Computed values

| Compound | Space group | System | Theory | Remark | Result |
|---|---|---|---|---|---|
| short-circuited Ru(0001)/HfO₂(111)/Ru(0001) capacitor with a polar Pca2_1 film | - | 6 cation planes thick, hcp Ru strained to fit the film, abrupt single-domain model, polarization counted from cubic fluorite, with 1/2 O removed and 1/2 N added for each outermost cation at its top interface, at the bottom electrode | TASK on r²SCAN+rVV10 geometries | the same calculation in r2SCAN+rVV10 missed its lab check; includes any change in the interface's bonding | change in electron Schottky barrier height on polarization reversal (P away from minus toward the electrode) -0.32 eV |
| AlAs (F-43m) with Zn on 1.56% of the Al sites (3.4×10²⁰ cm⁻³) | - | periodic array of neutral dopants, at the undoped r2SCAN lattice, no spin-orbit coupling | TASK on r²SCAN geometries | the same calculation in HSE06 missed its lab check | theoretical band gap change of the undoped host at the same hole concentration in a jellium background 0.014 eV; hole optical effective mass (undoped host, same hole concentration, jellium background) 0.540 m₀; unscreened plasma energy of the undoped host at the same hole concentration with a jellium background 0.934 eV |
| (110)-oriented CuCl surface | - | ligand transfer Cl* + HCOOH → HCOO* + HCl, which hands HCOO to a top Cu atom (originally bonded to 3 Cl), 1.60 nm^2 surface supercell | r²SCAN+rVV10 | the whole slab distorted, so it may not be the real surface | length of the newly formed O-Cu bond in the product 2.13 Å |
| organosilicate glass (SiCOH) with 25% of its bridges as Si-CH₂-Si (Si₃₂C₁₆O₄₈H₃₂ model) | - | reaction Si-O + CH3OH → Si-OCH3 + H-O of one molecule with one Si-O bond, molecule-free structure, typical 1.62 Å bond, attacked Si 3×O + 1×C, leaving O 2×Si at 143° to the bond | r²SCAN+rVV10 | the glass is a bond-switching model | Bader charge on the attacked Si atom 3.16 e; q_Bader(leaving O) -1.65 e |
| alpha-cristobalite SiO₂ (101) surface carrying 4.9 × 10¹⁴ single silanols/cm² | - | band of the wag of NH2 bonded to Hf (one mode per cell) at the reacting site after the step O-HfI3* + NH3 → O-HfI2(NH2)* + HI (earlier: HfI4 binds at O-H and loses I as HI), supercell cross-section 1.6 nm² | PBEsol | such values missed their lab check in r2SCAN+rVV10; another conformer than in r2SCAN+rVV10; the product may have lower forms; less sure, as it couples to atoms that were held | harmonic frequency 524 1/cm |
| a-InGaZnO (In:Ga:Zn = 1:2:1) | - | O atom (neighbours Ga at 1.81 Å (which has 4 O), Zn at 1.83 Å (3 O), Zn at 1.96 Å (4 O); 2.87 Å from the defect) at an O vacancy (charge +2; the missing O was bonded to 1 In, 1 Ga and 1 Zn; nearest metals Zn at 2.4 Å, Ga at 2.8 Å, In at 2.9 Å, Ga at 3.1 Å and Ga at 3.2 Å) | HSE06 on r²SCAN geometries | such values missed their lab check; a learned potential made the glass | oxygen-17 quadrupolar coupling C_Q 5.73 MHz; electric field gradient asymmetry parameter 0.31 |
| gas-phase reaction Hf(MeCp)2(CH3)2 + Si(OH)(NH2)3 → Hf(OSi(NH2)3)(MeCp)(CH3)2 + MeCpH | - | second reactant: a molecular model of a silanol on nitride; surface modeled: silicon nitride; MeCpH: 1-methylcyclopentadiene | PW6B95-D3(BJ)//ωB97X-D3(BJ) | not checked against measurements; the new group bends back onto the metal, which a surface may not allow | enthalpy change from reactants to products at 298 K -4.2 kJ mol⁻¹ |
| monoclinic ZrO₂ | - | As incorporated on the O sublattice, O site with Zr coordination number 3 and average bond distance 2.09 Å, supercell moment 1 μB for charge 0, 0 μB for charge -1 | DD-r²SCAN | it has rearranged away from the named sites; one charge is never the lowest (negative U); the host also self-traps holes; such barriers missed their lab check, and real ones can be far lower | Marcus barrier for hole capture in charge state -1 2.24 eV |
| ferroelectric orthorhombic HfO₂ | - | Si incorporated on the Hf sublattice, charge -1, C1 symmetry, atom: the defect's Si, with 3 O as neighbours | r2SCAN | - | ωE (stiffest axis, all other atoms clamped) 540 1/cm; Einstein wavenumber along the intermediate principal axis (all other atoms fixed) 492 1/cm; lowest vibrational wavenumber from the single-atom partial Hessian (all other atoms frozen) 422 1/cm |
| gas-phase dissociative ionization e⁻ + MoCl5(OSiMe3) → MoCl5 + OSiMe3⁺ (rearranged) + 2 e⁻ | - | - | r²SCAN-D4//ωB97X-D3(BJ) | not checked against measurements | thermochemical threshold Eth(0 K) 8.90 eV |
| β-ZrF4(-111) | - | ligand transfer F* + Zn(CH3)2 → CH3* + ZnF(CH3), which hands CH3 to a top Zr atom (originally bonded to 6 F), 1.80 nm² cell | ωB97M-V//r²SCAN+rVV10 | not checked against measurements | initial-state adsorption energy E_ads (negative values indicate binding) -0.54 eV; ΔE_rxn (separated reactants → separated products) 1.33 eV; energy of the adsorbed product state with respect to the separated reactants 0.09 eV; desorption energy (E_des) of the gas-phase product 1.24 eV |
| hexagonal TaN | P6̄m2, No. 187 | Clᵢ diffusion, Cl kicks out a host N in its rest configuration, highest-energy saddle point for 3D diffusion, 1×N around Cl, displaced host N | r2SCAN | rough, from a coarse k-mesh | V_rel 19.4 Å³ |